HfZrSi4 (space group Amm2) | MACE-MPA-0 (machine-learned potential) | formation energy -0.62 eV/atom
In6TeSSe4 (space group Cm) | SevenNet-l3i5+D3(BJ) (machine-learned potential) | formation energy -0.47 eV/atom